DFT results

1. Li2Sr3Ni5N4 [Immm]: DFT-r2SCAN mass density 4.54 g/cm³, decomposition energy ΔEd (compound minus competing phases) 7 meV atom⁻¹, energy of cohesion 4.17 eV/atom, total DOS at the Fermi energy 0.46 per eV per atom
2. Lu₃Os₇B₂ [R3̄m, rhombohedral]: DFT-PBE mass density 16.74 g/cm³, decomposition energy ΔEd (compound minus competing phases) 101 meV atom⁻¹, energy of cohesion 7.27 eV/atom, total DOS at the Fermi energy 0.82 per eV per atom
3. BaGd2F8 [C2/m]: DFT-r2SCAN mass density 6.27 g/cm³, decomposition energy ΔEd (compound minus competing phases) -3 meV atom⁻¹, energy of cohesion 5.92 eV/atom
4. SbAsF₈ [P1, triclinic]: r2SCAN+D4 mass density 3.96 g/cm³, decomposition energy ΔEd (compound minus competing phases) 11 meV atom⁻¹